Q: What does RPBE + harmonic transition-state theory on rescaled r2SCAN geometries and vibrations give for oxygen hopping between interstitial positions in NTi (Fm-3m) (remark: not checked against measurements; most of the impurity would be trapped at vacancies, so a measured diffusivity would be lower)?
A: The log10 of the diffusivity in m²/s (100 °C) is -20.2, the log10 of the diffusivity in m²/s (400 °C) is -13.8, the log10 of the diffusivity in m²/s (800 °C) is -10.8, the activation energy of diffusion (Arrhenius slope at 400 °C) is 1.06 eV and the log10 of the diffusion prefactor D0 in m²/s (400 °C) is -5.9.

Q: What does rev-vdW-DF2 give for the band of the symmetric Si-H stretch of SiH2 bonded to C and Si (one mode per cell) at the reacting site after the step Si2H6(g) → Si2H5* + H* (at the two atoms of one dimer (bare Si and bare C)) on adsorbate-free Si(001)-(2x1) (lateral cell size 2.4 nm²) (remark: not checked against measurements; the product may have lower forms)?
A: The infrared intensity (per cell, field normal to the surface) is 14 km/mol.